WC run on rutile HfO2, (0 0 1)-oriented surface, 8.0 Å film (remark: doubtful: it includes the strain energy of another functional's geometry) finished: surface formation energy = 2.2 J m-2
DFT-LDA run on SrGaAl [P-6m2], (11-20) surface, 4.4 Å film (remark: doubtful: it includes the strain energy of another functional's geometry) finished: surface formation energy = 1.0 J m-2